Calculated properties

[DFT (PBEsol)] Y4PSe2Te [#10]: cell volume per atom = 24 Å3/atom